Computed values

According to RPBE//r2SCAN+rVV10, the etch step (*Ge)(*GeH)GeF2 + HF(g) → (*Ge)GeF3 + *GeH2 (HF breaking the Ge-Ge chain bond; once the site has reacted with 1 HF) on H-covered Ge(110) with one adatom bound to each topmost Ge (1.36 nm² cell) (remark: r2SCAN+rVV10 missed its lab check on barriers) has an Ea (from the adsorbed state) of 1.69 eV, a TS energy relative to isolated reactants of 1.53 eV and a backward barrier of 0.92 eV. At the ωB97X-D3(BJ) level, the product complex of the gas-phase reaction Hf(CH3)2Cp2 + Si(O)(OSiH3)3 → Hf(CH2)(CH3)Cp2 + Si(OH)(OSiH3)3 (doublet; second reactant: a molecular model of a non-bridging oxygen, which is an Si-O radical; surface modeled: silica) shows a C–H separation for the bond that undergoes scission in the reaction of 2.02 Å, a carbon-hydrogen bond order from Mayer analysis for the bond that the reaction breaks of 0.19, an O–H distance (bond formed in the reaction) of 0.98 Å and an O-H Mayer bond order (bond formed by the reaction) of 0.84. According to GGA-PBEsol, Ca+Si co-substituted AlN in the zinc blende structure (cation site fractions: Ca 16.7%, Si 16.7%) (stress-free, one quasi-random Al32Ca8Si8N48 cell) (remark: not checked against measurements) has an a of 4.474 Å. At the PBEsol ΔSCF on r2SCAN+rVV10 geometries level, a C atom (bonded to H and 2 N) of intact adsorbed imidazole on dried amorphous SiO2, with strained, exposed Si and 1.4 free OH per nm² (coverage 0.69 per nm²) (remark: its lab check passed, but had no case like this; one small patch, and a learned potential made the glass; the surface is metastable, as it has a lower form) shows a C 1s core-electron binding energy (CEBE) from the adsorbate-free substrate's vacuum level on a scale anchored to one measured line of 293.69 eV.